Computed values

CaTi2O4-type Fe<sub>3</sub>O<sub>4</sub> by r2SCAN+U → E(trial's own order) − E(lowest order found, collinear or not) 0.6 meV per magnetic atom, noncollinear stabilization energy with the crystal structure held fixed 0.6 meV per magnetic atom, relative spin angle θ for the closest neighbors that are not collinear 32 degrees, energy gain of noncollinear order over the lowest collinear state 0.6 meV per magnetic atom, noncoplanar energy gain ΔE vs. the lowest collinear or coplanar spin arrangement 0.0 meV per magnetic atom, energy of the FM state above the lowest magnetic order (collinear or noncollinear) 107 meV per magnetic atom
FeGeO<sub>3</sub> clinopyroxene [No. 15] by r2SCAN+U → E(trial's own order) − E(lowest order found, collinear or not) 0.0 meV per magnetic atom, noncollinear stabilization energy with the crystal structure held fixed 0.0 meV per magnetic atom, energy gain of noncollinear order over the lowest collinear state 0.0 meV per magnetic atom, noncoplanar energy gain ΔE vs. the lowest collinear or coplanar spin arrangement 0.0 meV per magnetic atom, energy of the FM state above the lowest magnetic order (collinear or noncollinear) 3 meV per magnetic atom, magnetization allowing for noncollinear spins 0.00 T
Fe<sub>11</sub>O<sub>12</sub> [No. 2] by r2SCAN+U → E(trial's own order) − E(lowest order found, collinear or not) 0.0 meV per magnetic atom, noncollinear stabilization energy with the crystal structure held fixed 0.0 meV per magnetic atom, energy gain of noncollinear order over the lowest collinear state 0.0 meV per magnetic atom, noncoplanar energy gain ΔE vs. the lowest collinear or coplanar spin arrangement 0.0 meV per magnetic atom, energy of the FM state above the lowest magnetic order (collinear or noncollinear) 52 meV per magnetic atom, magnetization allowing for noncollinear spins 0.00 T
Fe<sub>9</sub>O<sub>10</sub> [No. 2] by r2SCAN+U → E(trial's own order) − E(lowest order found, collinear or not) 5.0 meV per magnetic atom, noncollinear stabilization energy with the crystal structure held fixed 0.0 meV per magnetic atom, energy gain of noncollinear order over the lowest collinear state 0.0 meV per magnetic atom, noncoplanar energy gain ΔE vs. the lowest collinear or coplanar spin arrangement 0.0 meV per magnetic atom, energy of the FM state above the lowest magnetic order (collinear or noncollinear) 50 meV per magnetic atom, magnetization allowing for noncollinear spins 0.00 T